First-principles data

With r2SCAN, we obtain for Ba2La2HfTi3O10N2 in P1 a density of 6.80 g/cm³, an energy above competing phases of 23 meV/atom and a cohesive energy of 6.75 eV/atom.
With r2SCAN, we obtain for monoclinic Ge2Hg3Rb4Se12Zn3 in #15 a density of 5.18 g/cm³, an energy above competing phases of 12 meV/atom and a cohesive energy of 2.74 eV/atom.
Calculations on B2 CuSc with r2SCAN yield a density of 5.32 g/cm³, a cohesive energy of 4.23 eV/atom and a states at Fermi level of 0.62 per eV per atom.
With r2SCAN, we obtain for Na2Ta3S6 in P-62m a density of 6.11 g/cm³, an energy above competing phases of 13 meV/atom, a cohesive energy of 5.35 eV/atom and a states at Fermi level of 0.30 per eV per atom.
With r2SCAN, we obtain for rhombohedral AuCl6Ge2Li in #148 a density of 2.83 g/cm³, an energy above competing phases of 53 meV/atom and a cohesive energy of 3.10 eV/atom.
Calculations on tetragonal Ag7Ge3Pd2Ru4Zn2 in #123 with PBEsol yield a density of 10.72 g/cm³, an energy above competing phases of 59 meV/atom and a states at Fermi level of 0.36 per eV per atom.
With r2SCAN, we obtain for ScBeB2 in P-3m1 a density of 3.03 g/cm³, an energy above competing phases of 382 meV/atom, a cohesive energy of 5.35 eV/atom and a states at Fermi level of 0.31 per eV per atom.
With r2SCAN, we obtain for orthorhombic Ge3MnO8 in #71 a density of 5.97 g/cm³, an energy above competing phases of 5 meV/atom and a cohesive energy of 4.99 eV/atom.
With r2SCAN+U, we obtain for Sr3CuO4F in P4/mbm a density of 5.31 g/cm³ and an energy above competing phases of 6 meV/atom.
Calculations on monoclinic C5Mo2V4 in #12 with PBEsol yield a density of 6.85 g/cm³, an energy above competing phases of 53 meV/atom and a states at Fermi level of 0.52 per eV per atom.
With r2SCAN, we obtain for Co3BeSi4 in R3m a density of 5.37 g/cm³, a cohesive energy of 4.95 eV/atom and a states at Fermi level of 0.456 per eV per atom.
With r2SCAN, we obtain for orthorhombic BiSb2Y3 in #71 a density of 6.53 g/cm³, an energy above competing phases of 2 meV/atom, a cohesive energy of 4.60 eV/atom and a states at Fermi level of 0.11 per eV per atom.
Calculations on scheelite-type SrMoO4 in I41/a with r2SCAN yield a density of 4.69 g/cm³ and a cohesive energy of 5.90 eV/atom. Experiment gives SrMoO4 (I41/a) a density of 4.662 g/cm³ (298 K).
Calculations on hexagonal ClNa4O12V3Zn3 in #173 with r2SCAN yield a density of 2.51 g/cm³, an energy above competing phases of 18 meV/atom and a cohesive energy of 4.75 eV/atom.
Calculations on orthorhombic Cs2CuTe4TiTl in #19 with r2SCAN yield a density of 5.24 g/cm³, an energy above competing phases of -2 meV/atom and a cohesive energy of 3.23 eV/atom.
Calculations on monoclinic NaO3V in #9 with r2SCAN+rVV10 yield a density of 3.78 g/cm³, an energy above competing phases of 37 meV/atom and a cohesive energy of 5.41 eV/atom. Experimentally, NaO3V (β, metamunirite, Pnma) has a density of 2.92 g/cm³ (calculated from unit cell, X-ray).
With r2SCAN, we obtain for K8TaMo7O24 in P4/mmm a density of 5.31 g/cm³, an energy above competing phases of 4 meV/atom, a cohesive energy of 5.37 eV/atom and a states at Fermi level of 0.18 per eV per atom.
Calculations on As3N in R-3m with r2SCAN+rVV10 yield a density of 5.14 g/cm³, an energy above competing phases of 357 meV/atom, a cohesive energy of 3.15 eV/atom and a states at Fermi level of 0.21 per eV per atom.
With r2SCAN+rVV10, we obtain for tetragonal BeCu2Te4Zn in #121 a density of 5.97 g/cm³, an energy above competing phases of 51 meV/atom, a cohesive energy of 3.21 eV/atom and a states at Fermi level of 0.52 per eV per atom.
With PBEsol, we obtain for hexagonal ILa2Ni in #194 a density of 6.47 g/cm³, an energy above competing phases of 27 meV/atom and a states at Fermi level of 0.91 per eV per atom.
Calculations on hexagonal Ba2C6F5Sr in #194 with r2SCAN yield a density of 4.75 g/cm³, an energy above competing phases of 37 meV/atom, a cohesive energy of 6.25 eV/atom and a states at Fermi level of 0.12 per eV per atom.
With r2SCAN, we obtain for NaCl-type InSe a density of 6.39 g/cm³, an energy above competing phases of 133 meV/atom, a cohesive energy of 3.01 eV/atom and a states at Fermi level of 0.51 per eV per atom. As measured, InSe (rhombohedral, R3m) has a density of 5.53 g/cm³.
With r2SCAN+rVV10, we obtain for tetragonal Ag2BaBr2O2 in #139 a density of 6.23 g/cm³, an energy above competing phases of 131 meV/atom and a cohesive energy of 3.56 eV/atom.
With r2SCAN, we obtain for BeSiS3 in Pmna a density of 2.29 g/cm³, an energy above competing phases of 32 meV/atom and a cohesive energy of 4.38 eV/atom.
Calculations on NbGe in Pnma with PBEsol yield a density of 8.38 g/cm³, an energy above competing phases of 182 meV/atom and a states at Fermi level of 0.93 per eV per atom.
Calculations on monoclinic AsBa2Sb3 in #6 with r2SCAN+rVV10 yield a density of 5.83 g/cm³, an energy above competing phases of 14 meV/atom, a cohesive energy of 3.55 eV/atom and a states at Fermi level of 0.25 per eV per atom.
With PBEsol, we obtain for tetragonal Te2Ti3 in #139 a density of 6.29 g/cm³, an energy above competing phases of 91 meV/atom and a states at Fermi level of 0.82 per eV per atom.
Calculations on AlSiAsO5 in C2/c with r2SCAN yield a density of 3.44 g/cm³, an energy above competing phases of 27 meV/atom and a cohesive energy of 5.71 eV/atom.
Calculations on orthorhombic Al12Hf8Ta5Ti3 in #35 with r2SCAN yield a density of 9.41 g/cm³, an energy above competing phases of -1 meV/atom, a cohesive energy of 5.72 eV/atom and a states at Fermi level of 0.41 per eV per atom.
With r2SCAN+rVV10, we obtain for tetragonal BiNdTe in #129 a density of 8.52 g/cm³, an energy above competing phases of -77 meV/atom and a states at Fermi level of 0.15 per eV per atom.
With r2SCAN+rVV10, we obtain for monoclinic Cl5CsI2 in #11 a density of 3.60 g/cm³ and a cohesive energy of 2.15 eV/atom.
Calculations on AgMgF5 in C2/c with r2SCAN yield a density of 4.04 g/cm³, an energy above competing phases of 19 meV/atom and a cohesive energy of 3.57 eV/atom.